YTlS₂ [R3̄m, #166] | r2SCAN+SOC | ratio of a-axis electrical conductivity to relaxation time at 900 K without doping 0.00024 ×10¹⁸ per Ω m s | conductivity-to-relaxation-time ratio (undoped, c direction, 900 K) 0.00053 ×10¹⁸ per Ω m s
NbCuO₃ [P2₁/c, #14] | HSE06+SOC | undoped electrical conductivity over relaxation time at 900 K 0.00022 ×10¹⁸ per Ω m s
Sr₃Ba₃As₄P₂ [P6̄2m, #189] | HSE06+SOC | ratio of a-axis electrical conductivity to relaxation time at 600 K without doping 0.00037 ×10¹⁸ per Ω m s | ratio of a-axis electrical conductivity to relaxation time at 900 K without doping 0.011 ×10¹⁸ per Ω m s | conductivity-to-relaxation-time ratio (undoped, c direction, 600 K) 0.0022 ×10¹⁸ per Ω m s | conductivity-to-relaxation-time ratio (undoped, c direction, 900 K) 0.077 ×10¹⁸ per Ω m s
SnSrP [P4/nmm, #129] | HSE06+SOC | undoped electrical conductivity over relaxation time at room temperature 380 ×10¹⁸ per Ω m s | undoped electrical conductivity over relaxation time at 600 K 380 ×10¹⁸ per Ω m s | undoped electrical conductivity over relaxation time at 900 K 380 ×10¹⁸ per Ω m s
AlInCu₂S₄ [I4̄2m, #121] | r2SCAN+SOC (remark: The undoped crystal's own electrons and holes change the coefficient by 10 μV/K or more up to 10¹⁸ per cm³ at 900 K, and the second set's often at heavier doping and lower temperature too. Those values hang on the gap, and on giving electrons and holes the same relaxation time. r2SCAN usually makes a gap too narrow. HSE06 gives these bands a gap of 1.75 eV) | undoped electrical conductivity over relaxation time at 600 K 0.0011 ×10¹⁸ per Ω m s | undoped electrical conductivity over relaxation time at 900 K 0.038 ×10¹⁸ per Ω m s
InZnGeAs₃ [Cm, #8] | HSE06+SOC | smallest principal value of intrinsic σ/τ at room temperature 0.0028 ×10¹⁸ per Ω m s | smallest principal value of intrinsic σ/τ at 600 K 0.087 ×10¹⁸ per Ω m s | smallest principal value of intrinsic σ/τ at 900 K 0.35 ×10¹⁸ per Ω m s
Ca₃Te₂S [P3̄m1, #164] | r2SCAN+SOC | undoped electrical conductivity over relaxation time at 900 K 0.00061 ×10¹⁸ per Ω m s
TeSeO [P2₁/m, #11] | HSE06+SOC | undoped electrical conductivity over relaxation time at 900 K 0.00011 ×10¹⁸ per Ω m s
YP₇ [P2₁/c, #14] | r2SCAN+SOC (remark: The undoped crystal's own electrons and holes change the coefficient by 10 μV/K or more up to 10¹⁸ per cm³ at 600 K and up to 10¹⁹ at 900 K, and the second set's often at heavier doping and lower temperature too. Those values, of which some even have their sign reversed, hang on the gap, and on giving electrons and holes the same relaxation time. r2SCAN usually makes a gap too narrow. HSE06 gives these bands a gap of 1.14 eV) | undoped electrical conductivity over relaxation time at 600 K 0.0073 ×10¹⁸ per Ω m s | undoped electrical conductivity over relaxation time at 900 K 0.14 ×10¹⁸ per Ω m s
stannite Cu2CdSnSe4 [I-42m] | r2SCAN+SOC (remark: The undoped crystal's own electrons and holes change the coefficient by 10 μV/K or more up to 10¹⁹ per cm³ at 300 K, up to 10²⁰ at 600 K and up to 10²⁰ at 900 K, and the second set's often at heavier doping and lower temperature too. Those values, of which some even have their sign reversed, hang on the gap, and on giving electrons and holes the same relaxation time. r2SCAN can close a real gap) | ratio of a-axis electrical conductivity to relaxation time at room temperature without doping 0.55 ×10¹⁸ per Ω m s | ratio of a-axis electrical conductivity to relaxation time at 600 K without doping 1.6 ×10¹⁸ per Ω m s | ratio of a-axis electrical conductivity to relaxation time at 900 K without doping 3.1 ×10¹⁸ per Ω m s | conductivity-to-relaxation-time ratio (undoped, c direction, 300 K) 0.69 ×10¹⁸ per Ω m s | conductivity-to-relaxation-time ratio (undoped, c direction, 600 K) 1.9 ×10¹⁸ per Ω m s | conductivity-to-relaxation-time ratio (undoped, c direction, 900 K) 3.6 ×10¹⁸ per Ω m s
ThOS [P4/nmm] | r2SCAN+SOC | undoped electrical conductivity over relaxation time at 900 K 0.00087 ×10¹⁸ per Ω m s
RhSnTe [P21/c] | r2SCAN+SOC (remark: The undoped crystal's own electrons and holes change the coefficient by 10 μV/K or more up to 10¹⁸ per cm³ at 300 K, up to 10¹⁹ at 600 K and up to 10²⁰ at 900 K, and the second set's often at heavier doping and lower temperature too. Those values hang on the gap, and on giving electrons and holes the same relaxation time. r2SCAN usually makes a gap too narrow. HSE06 gives these bands a gap of 0.49 eV) | conductivity-to-relaxation-time ratio (undoped, most conductive direction, 300 K) 0.028 ×10¹⁸ per Ω m s | conductivity-to-relaxation-time ratio (undoped, most conductive direction, 600 K) 0.68 ×10¹⁸ per Ω m s | conductivity-to-relaxation-time ratio (undoped, most conductive direction, 900 K) 2.9 ×10¹⁸ per Ω m s | undoped electrical conductivity normalised by relaxation time τ (second principal axis, 300 K) 0.014 ×10¹⁸ per Ω m s | undoped electrical conductivity normalised by relaxation time τ (second principal axis, 600 K) 0.53 ×10¹⁸ per Ω m s | undoped electrical conductivity normalised by relaxation time τ (second principal axis, 900 K) 2.7 ×10¹⁸ per Ω m s